Simulation summary

When gaseous SiHCl3 (10 Pa in 100 Pa of N2) is calculated with unimolecular rate theory on ωB97M(2)//PBE0-D3(BJ) (remark: the same calculation in ωB97M-V missed its lab check on main-group rates), the log10 of the total one-step unimolecular decomposition rate in s⁻¹ (100 °C) is -27.6, the log10 of the total one-step unimolecular decomposition rate in s⁻¹ (200 °C) is -18.8, the log10 of the total one-step unimolecular decomposition rate in s⁻¹ (300 °C) is -13.1, the log10 of the total one-step unimolecular decomposition rate in s⁻¹ (400 °C) is -9.2 and the temperature at which the total one-step unimolecular decomposition rate reaches 0.01 s⁻¹ is 740 °C.
We ran ωB97M(2)//PBE0-D3(BJ) on the gas-phase reaction Zn(NMe2) → Zn + NMe2 (remark: not checked against measurements) and found that its bond dissociation enthalpy at 298 K is 48.8 kJ/mol.
We ran r2SCAN on F on O's site next to Mg on In's site in bixbyite In2O3 (Ia-3) (charge 0, on the In site with 6 O at 2.18 Å) (remark: such values missed their lab check) and found that its initial-state O 1s binding-energy shift from the perfect crystal (one atom 3.5 Å from the defect's centre) is 0.10 eV and its initial-state O 1s binding-energy shift from the perfect crystal (one atom 3.6 Å from the defect's centre) is 0.31 eV.
When single-layer GaSe covered by an antiparallel ZrS2 monolayer in the AbbA AcB arrangement (stacking notation starts at the bottom, capitals mark anions, common in-plane lattice imposed on the layers) is calculated with rev-vdW-DF2 (remark: not checked against measurements; sensitive to the choice of valence shells), the energy relative to AbbA BaC stacking is 56.39 meV per unit cell and the interlayer spacing between the facing atomic planes is 3.635 Å.
When the loss of iodine from SiIN(C(CH3)(NCH3))(CH3)* to form SiN(C(CH3)(NCH3))(CH3)* and I* on the Si-terminated (111) facet of CoSi2 is calculated with harmonic transition-state theory on rev-vdW-DF2 (remark: this method missed its lab check on barriers), the log10 of the forward rate constant in s⁻¹ (200 °C) is 5.6, the log10 of the forward rate constant in s⁻¹ (300 °C) is 6.9, the log10 of the forward rate constant in s⁻¹ (400 °C) is 7.8 and the log10 of the backward rate constant in s⁻¹ (300 °C, per site at unit coverages) is 3.0.
We ran r²SCAN (VASP) on zinc replacing aluminum at the intrinsic stacking fault on the (111) plane in cubic Al (aluminum) (Fm-3m) and found that its relaxation volume (far from the fault) is -1.0 Å³.
We ran r²SCAN on HSE06 geometries on In_Hf in monoclinic hafnium oxide (charge +1, spin 1, about C1 symmetry, nucleus: O with 2 Hf at 2.07 to 2.10 Å, 1 O at 2.32 Å and 1 In at 2.50 Å, 2.98 Å from the atom with the most spin) (remark: a lower, rearranged state exists) and found that its quadrupole coupling eQVzz/h of ¹⁷O is -9.95 MHz and its net spin on the atom (in its Voronoi cell) is 0.562 electrons.
We ran r²SCAN+rVV10 on HfCl4 adsorbed on methyl-terminated amorphous SiO2 with residual OH (2.8 Si-CH3 and 1.4 OH per nm²), a model of SiOCH (1.45 nm² supercell) (remark: not checked against measurements; one patch of a glass that a learned potential made; the slab may have a lower form) and found that its molecular adsorption energy (negative if bound) is -0.98 eV.
When the dissociative step HfH → Hf + H with all species adsorbed on Hf/N-terminated HfN(100) is calculated with optB88-vdW//rev-vdW-DF2 (remark: this method puts whole depositions too far uphill; the program warned about an electronic state), the reaction energy (each species adsorbed separately) is 0.62 eV.
We ran r²SCAN molecular dynamics on the recoil ejection of NH from the surface of β-Si3N4(0001) with 6.0 F and 6.0 NH per nm² (NH launched as a whole with 12.06 eV along the outward normal, its N having 2 bonds to surface Si and lying 1.32 Å below the outermost atom, 1.50 nm² surface cell, T = 0 K, single trajectory) and found that its kinetic energy of the NH along the normal (at 4.46 fs) is 9.82 eV, its kinetic energy of the NH along the normal (at 9.73 fs) is 5.86 eV, its kinetic energy of the NH along the normal (at 16.45 fs) is 3.36 eV, its kinetic energy of the NH along the normal (at 24.87 fs) is 2.15 eV, its kinetic energy of the NH along the normal (at 35.13 fs) is 1.53 eV and its kinetic energy of the NH along the normal (at 47.59 fs) is 0.77 eV.
When the 180° domain wall on (100) in polar orthorhombic (Pca21) Hf0.5Zr0.5O2 (with the tetragonal pattern kept and the polar layers in register, cations ordered in planes that alternate along c, at +1% biaxial strain across the polar axis) is calculated with r²SCAN+rVV10 (remark: not checked against measurements), the change in polarization across the wall (with oxygen staying in its cation tetrahedron) is 100.6 μC/cm² and the expansion across the wall is 3 pm.
When antipolar orthorhombic (Pbca) HfO2 with Lu on 6.25% of the cation sites and Ta on 6.25% of the cation sites (stress-free, one quasi-random Hf28Lu2Ta2O64 cell) is calculated with PBEsol (remark: not checked against measurements), the energy relative to the polar Pca21 phase is -16.3 meV per formula unit.
We ran r2SCAN on an O atom (bonded to 1 In, 1 Ga and 2 Zn; 3.97 Å from the defect) at an O vacancy holding one H (charge +1; as H on metal; the missing O was bonded to 1 In, 1 Ga and 1 Zn; nearest metals Ga at 1.7 Å, Zn at 1.9 Å, In at 2.9 Å, Zn at 3.5 Å and Ga at 3.5 Å) in amorphous In-Ga-Zn-O (In:Ga:Zn = 1:2:1) (remark: such values missed their lab check; a learned potential made the glass; includes a lasting rearrangement of the glass) and found that its quadrupole coupling C_Q of ¹⁷O is 2.61 MHz and its field-gradient asymmetry η is 0.27.
When a stack of monoclinic ZrO2(010) between TiN(001) electrodes (interface #2) is calculated with PBEsol (remark: one small model of the interface; the same calculation in HSE06 failed its lab check), the electron barrier from the Fermi level to the oxide's CBM is 0.28 eV.
When Al on Zr's site next to F on O's site in monoclinic ZrO2 (P21/c) (in its lowest form at each charge) is calculated with DD-r²SCAN (remark: not checked against measurements), the relaxation volume (charge 0) is -2.6 Å³, the slope of the formation energy with tensile biaxial strain in the (001) plane (charge 0) is 155 meV/% and the slope of the formation energy with tensile strain under uniaxial stress along [100] (charge 0) is 13 meV/%.
When the reaction Zn(C2H5)(dmap)* → Zn(dmap)* + C2H5* on Ni(111) (dmap: 1-dimethylamino-2-propoxide) is calculated with RPBE//rev-vdW-DF2, the activation barrier from the adsorbed reactant is 0.55 eV and the energy of the transition state relative to the gas-phase reactant is 0.24 eV.
When the reaction CH3C(O)NCH2* → CH3C(O)NCH* + H* on Cu(111) is calculated with harmonic transition-state theory on r²SCAN+rVV10//rev-vdW-DF2 (remark: the same calculation in rev-vdW-DF2 missed its lab check on barriers), the log10 of the forward rate constant in s⁻¹ (200 °C) is 1.5, the log10 of the forward rate constant in s⁻¹ (300 °C) is 3.6, the log10 of the forward rate constant in s⁻¹ (400 °C) is 5.1, the log10 of the backward rate constant in s⁻¹ (300 °C, per site at unit coverages) is 8.1 and the log10 of the reaction probability per collision from the gas (300 °C) is -0.2.
We ran rev-vdW-DF2 on the dissociation of adsorbed NH2N into adsorbed NH2 and adsorbed N on the N-terminated (10-11) surface of ε-TaN and found that its N-N distance in the transition state (breaking bond) is 1.83 Å, its magnitude of the transition state's imaginary frequency (rigid slab) is 500 cm-1, its net Bader charge on the adsorbate in the transition state is -1.21 e and its zero-point correction to the forward barrier is -0.09 eV.
We ran r2SCAN on bulk ZnO (P63mc) in which silicon occupies 6.25% of the zinc positions (impurity density 2.6×10²¹ cm⁻³) (periodically repeated neutral dopants, lattice constants fixed at the undoped r2SCAN values, no SOC) (remark: not checked against measurements) and found that its Fermi level above the conduction band edge (undoped host with as many electrons in rigid bands) is 2.400 eV and its density of states at the Fermi level (undoped host with as many electrons in rigid bands) is 5.1e+21 per eV per cm³.
We ran PBEsol on Au on Al's site in B2 RuAl (Pm-3m) (remark: not checked against measurements) and found that its isotropic principal value of the elastic dipole (positive if it expands the crystal) is 6.4 eV.
We ran ωB97M-V//ωB97X-D3(BJ) on the gas-phase reaction HfI4 + SiH3NHSiH3 → Hf(N(SiH3)2)I3 + HI (second reactant: a molecular model of an imide bridge; surface modeled: silicon nitride) (remark: not checked against measurements; another of the model's groups binds in the highest saddle, which may lie too low) and found that its activation enthalpy at 298 K (from separated reactants, singlet path) is 59.6 kJ/mol.
We ran transition-state theory on r²SCAN+rVV10 on one H2O molecule in Si44N62H26 model of a-SiN:H with 20% hydrogen content (remark: not checked against measurements; the glass is a bond-switching model; may hold only below about 10^1 Pa; for the intact gas, which may also react with the glass; may be too low, as a cell with no path isn't counted; uncertain by an order of magnitude or more; a real film may be far more permeable; in some cells the gas reacts beyond the saddle) and found that its log10 of the permeability in mol/(m s Pa) (dilute gas, 25 °C, median over 4 cells) is -38.5.
We ran LAK on r²SCAN geometries on an O atom (bonded to 3 In and 1 Ga at 1.84 to 2.28 Å) in amorphous In-Ga-Zn-O (In:Ga:Zn = 10:1:1) (pristine, quenched model 2) (remark: such values missed their lab check; a learned potential made the glass) and found that its quadrupole coupling C_Q of ¹⁷O is 1.80 MHz.
We ran r²SCAN+rVV10//rev-vdW-DF2 on the reaction Al(C2H5)3Cl* + Rh(PF3)2* → Al(C2H5)2Cl* + Rh(C2H5)(PF3)2* on Al/Rh-terminated RhAl(110) (remark: the same calculation in rev-vdW-DF2 missed its lab check; only an estimate, as no saddle converged; further bonds break past the saddle) and found that its activation barrier from the separately adsorbed reactants is 1.11 eV.